copper (Fm-3m, #225), Ti randomly substituted for Cu, N_defects/N_sites = 12.0/100 | r²SCAN on PBEsol geometries | approximate percentage of the projected density of states at E_F on Cu atoms 57 % | approximate percentage of the projected density of states at E_F on Ti atoms 43 %
titanium disilicide (Fddd, #70), Cr randomly substituted for Ti, concentration 9% on the titanium sublattice, 2.9 per 100 sites overall | r²SCAN on PBEsol geometries | approximate percentage of the projected density of states at E_F on Ti atoms 72 % | approximate percentage of the projected density of states at E_F on Si atoms 16 % | approximate percentage of the projected density of states at E_F on Cr atoms 12 %